V2AlC (space group P63/mmc), Mo migration by the vacancy mechanism, on Al's site, paired with a vacancy of Al | optB86b-vdW on r²SCAN geometries (remark: the same calculation in r2SCAN missed its lab check) | Q at fixed vacancy concentration: 1.21 eV
Ti$_2$AlN (space group P6$_3$/mmc, #194), vacancy-mediated germanium diffusion, on the Al sublattice, in a pair with one Al vacancy | RPBE on r²SCAN geometries (remark: the same calculation in r2SCAN missed its lab check) | Q at fixed vacancy concentration: 0.55 eV
Ta$_2$AlC (space group P6$_3$/mmc, #194), vacancy-mediated platinum diffusion, on the Al sublattice, in a pair with one Al vacancy | RPBE on r²SCAN geometries (remark: the same calculation in r2SCAN missed its lab check) | Q at fixed vacancy concentration: 0.72 eV
molybdenum monocarbide (space group P$\bar{6}$m2, #187), vacancy-mediated lanthanum diffusion, on the Mo sublattice, in a pair with one Mo vacancy | RPBE on r²SCAN geometries (remark: the same calculation in r2SCAN missed its lab check) | Q at fixed vacancy concentration: 1.51 eV
hafnium nitride (space group Fm$\bar{3}$m, #225), vacancy-mediated tin diffusion, on the N sublattice, in a pair with one N vacancy | r²SCAN (remark: this method missed its lab check) | Q at fixed vacancy concentration: 2.74 eV
tungsten carbide (space group P$\bar{6}$m2, #187), vacancy-mediated titanium diffusion, on the W sublattice, in a pair with one W vacancy | optB86b-vdW on r²SCAN geometries (remark: the same calculation in r2SCAN missed its lab check; may not be converged with the cell's size) | Q at fixed vacancy concentration: 3.42 eV
Nb$_4$N$_3$ (space group I4/mmm, #139), vacancy-mediated calcium diffusion, on the Nb sublattice, in a pair with one Nb vacancy | r²SCAN (remark: this method missed its lab check) | Q at fixed vacancy concentration: 3.47 eV